DFT results

Formula	Symmetry	Functional	Remark	ΔHf [eV per atom]
La2Ag2O5	C2/m	AM05	-	-1.9
Hg4ZnS5	I-4m2	SOGGA	doubtful: it includes the strain energy of another functional's geometry	-0.3
Co2Ga3	#164	HSE06	-	0.0
IrCo2Al	P4/mmm	PBEsol	-	-0.2